At the r²SCAN+U level, rhombohedral NiPtO₃ in R3c shows a volume of 10.4 Å³/atom.
At the r2SCAN meta-GGA level, cubic VRuP in F-43m shows a density of 6.88 g/cm³, an energy above competing phases of 168 meV/atom and a cohesive energy of 5.41 eV/atom.